r2SCAN gives SrInF5 [C2/c, #15] (at T = 300 K) a force from third-order IFCs as % of that from second-order IFCs at classical thermal displacements of 19, a percentage contribution of four-phonon processes to the scattering of heat-carrying phonons of 16 and a coherences' conductivity κ_C as a percentage of total lattice thermal conductivity of 23. r2SCAN predicts that Ca3SnH2 [Cmcm] (at 300 K) has a force from third-order IFCs as % of that from second-order IFCs at classical thermal displacements of 19, a percentage contribution of four-phonon processes to the scattering of heat-carrying phonons of 14 and a coherences' conductivity κ_C as a percentage of total lattice thermal conductivity of 7. r2SCAN predicts that Sr3InRhO6 [R-3c] (at 600 K) has a force from third-order IFCs as % of that from second-order IFCs at classical thermal displacements of 21, a percentage contribution of four-phonon processes to the scattering of heat-carrying phonons of 8 and a coherences' conductivity κ_C as a percentage of total lattice thermal conductivity of 19. r2SCAN predicts that LiLa2NbO6 [P21/c, #14] (at T = 300 K) has a force from third-order IFCs as % of that from second-order IFCs at classical thermal displacements of 15, a percentage contribution of four-phonon processes to the scattering of heat-carrying phonons of 8 and a coherences' conductivity κ_C as a percentage of total lattice thermal conductivity of 25. r2SCAN gives RbCr3S3 [P63/m, #176] (at T = 600 K) a force from third-order IFCs as % of that from second-order IFCs at classical thermal displacements of 29, a percentage contribution of four-phonon processes to the scattering of heat-carrying phonons of 23 and a coherences' conductivity κ_C as a percentage of total lattice thermal conductivity of 8. r2SCAN predicts that Li2Si2O5 [Ccc2] (at 300 K) has a force from third-order IFCs as % of that from second-order IFCs at classical thermal displacements of 14, a percentage contribution of four-phonon processes to the scattering of heat-carrying phonons of 15 and a coherences' conductivity κ_C as a percentage of total lattice thermal conductivity of 7. r²SCAN+rVV10 predicts that KGd2CuSe4 [Cmcm] (at 300 K) has a force from third-order IFCs as % of that from second-order IFCs at classical thermal displacements of 21, a percentage contribution of four-phonon processes to the scattering of heat-carrying phonons of 15 and a coherences' conductivity κ_C as a percentage of total lattice thermal conductivity of 7. r²SCAN+U predicts that Tl2Nb6VCl18 [R-3, #148] (at T = 600 K) has a force from third-order IFCs as % of that from second-order IFCs at classical thermal displacements of 22, a percentage contribution of four-phonon processes to the scattering of heat-carrying phonons of 33 and a coherences' conductivity κ_C as a percentage of total lattice thermal conductivity of 68. r²SCAN+rVV10 predicts that ordered W0.75Mo0.25Se2 [P-6m2, #187] (at T = 600 K) has a force from third-order IFCs as % of that from second-order IFCs at classical thermal displacements of 18, a percentage contribution of four-phonon processes to the scattering of heat-carrying phonons of 4 and a coherences' conductivity κ_C as a percentage of total lattice thermal conductivity of 0.00. r2SCAN gives SrGe2O5 [P-1] (at 600 K) a force from third-order IFCs as % of that from second-order IFCs at classical thermal displacements of 21, a percentage contribution of four-phonon processes to the scattering of heat-carrying phonons of 11 and a coherences' conductivity κ_C as a percentage of total lattice thermal conductivity of 26. r²SCAN+rVV10 predicts that AgInTeSe [I212121, #24] (at T = 300 K) has a force from third-order IFCs as % of that from second-order IFCs at classical thermal displacements of 25, a percentage contribution of four-phonon processes to the scattering of heat-carrying phonons of 35 and a coherences' conductivity κ_C as a percentage of total lattice thermal conductivity of 15. r2SCAN gives reidite-type HfSiO4 (at T = 600 K) a force from third-order IFCs as % of that from second-order IFCs at classical thermal displacements of 16, a percentage contribution of four-phonon processes to the scattering of heat-carrying phonons of 5 and a coherences' conductivity κ_C as a percentage of total lattice thermal conductivity of 7. r2SCAN gives fergusonite TbNbO4 (at T = 600 K) a force from third-order IFCs as % of that from second-order IFCs at classical thermal displacements of 20, a percentage contribution of four-phonon processes to the scattering of heat-carrying phonons of 14 and a coherences' conductivity κ_C as a percentage of total lattice thermal conductivity of 23. r2SCAN gives ZnGa4As4S [R3m, #160] (at T = 300 K) a force from third-order IFCs as % of that from second-order IFCs at classical thermal displacements of 17, a percentage contribution of four-phonon processes to the scattering of heat-carrying phonons of 9 and a coherences' conductivity κ_C as a percentage of total lattice thermal conductivity of 1. r²SCAN+U gives CoMnCrO4 [P4122, #91] (at T = 300 K) a force from third-order IFCs as % of that from second-order IFCs at classical thermal displacements of 15, a percentage contribution of four-phonon processes to the scattering of heat-carrying phonons of 3 and a coherences' conductivity κ_C as a percentage of total lattice thermal conductivity of 2. r2SCAN predicts that Mn2GaCr3S8 [R-3m] (at 600 K) has a force from third-order IFCs as % of that from second-order IFCs at classical thermal displacements of 24, a percentage contribution of four-phonon processes to the scattering of heat-carrying phonons of 9 and a coherences' conductivity κ_C as a percentage of total lattice thermal conductivity of 6.